crystal	symmetry	case	theory	remark	work function φ [eV]
BaCu2Al	Pmmn	(010) surface, 10.4 Å film	r2SCAN meta-GGA	-	3.27
Nb2Ir2In	P4/mbm	(101) surface, 9.6 Å film	MGGAC	-	4.05
Ru3CuAl2(10-10) surface	#164	d_slab = 10.9 Å	r2SCAN+D3(BJ)-ATM	-	4.70
Pt2CuZn	I4/mmm	(100) surface, 5.9 Å film	r2SCAN meta-GGA	-	5.08
Mg4NbRh5(1 0 1) surface	#123	d_slab = 12.2 Å	HSE12	-	3.58
NbV2Ga2	-	slab model of the (001) surface, ~10 Å thick ({110} of the parent tetragonal lattice), outermost V replaced by Ti	r2SCAN meta-GGA	doubtful	3.05
Ba4Sr3Ca2	C2/m	(010) surface, 6.7 Å film	DFT (PBEsol)	-	2.52
V5Al4(1 1 0) surface	#139	d_slab = 12.2 Å	HISS	-	4.70
V7W2Mo2	C2/m	(001) surface, 17.1 Å film	r2SCAN+rVV10	-	4.24
Ti5Co(10-10) surface	#194	d_slab = 9.4 Å	r2SCAN meta-GGA	-	3.82
Ta2Co3Cu3(0 1 0) surface	#8	d_slab = 7.2 Å	r2SCAN meta-GGA	doubtful	4.53
Cu8In	I4/mmm	(100) surface, 11.6 Å film	HSE06 hybrid DFT	-	4.24
Fe2Pd8Sb(1 0 0) surface	#12	d_slab = 6.7 Å	HSE03	-	4.33
SrBiAs(0 0 1) surface	#63	d_slab = 10.8 Å	HSE12	-	3.74
IrCo2Ag(11-20) surface	#166	d_slab = 6.6 Å	DFT (PBEsol)	-	4.51
Pt2SnBi(11-20) surface	#187	d_slab = 6.4 Å	r2SCAN+SOC	-	4.49
Sr2Au3Al6(10-10) surface	#189	d_slab = 6.9 Å	HSE06 hybrid DFT	-	3.40
La2Ni3Ge(11-20) surface	#187	d_slab = 6.1 Å	DFT (PBEsol)	-	3.51
TaRuAu(1 1 0) surface	#107	d_slab = 4.7 Å	r2SCAN meta-GGA	-	4.85
Fe2CoNi4	R3m	(11-20) surface, 4.9 Å film	r2SCAN meta-GGA	-	4.32
La3RhAl3Ge2(10-10) surface	#189	d_slab = 12.5 Å	r2SCAN+D3(BJ)-ATM+SOC	-	2.57
Zr4Al	I4/m	(110) surface, 19.8 Å film	DFT (PBEsol)	-	3.43
TaW2SnS8	-	two-dimensional (2D) nanosheet	r2SCAN+SOC	-	5.93
Sr2IrGe(1 1 0) surface	#38	d_slab = 9.5 Å	BLYP	-	2.68
Ni6In2N(1 1 1) surface	#225	d_slab = 17.3 Å	r2SCAN+rVV10	-	4.92
ScTi3In3(0001) surface	#176	d_slab = 7.0 Å	DFT (PBEsol)	-	4.26
V9Mo(1 1 0) surface	#12	d_slab = 8.0 Å	DFT (PBEsol)	-	4.29
ScAgZn2(1 1 0) surface	#225	d_slab = 13.5 Å	HSE12s	-	3.92
IrCo2Al(1 1 0) surface	#123	d_slab = 3.7 Å	DFT-LDA	-	4.80
MgHfPt2Sb2(1 1 0) surface	#122	d_slab = 6.7 Å	DFT (PBEsol)	-	4.32
YbAuSb	-	(10-10) film, about 8 Å thick, with Ag for the outermost Au	DFT (PBEsol)	-	4.22
MgNi	P63/mmc	(10-10) surface, 4.3 Å film	r2SCAN meta-GGA	-	3.71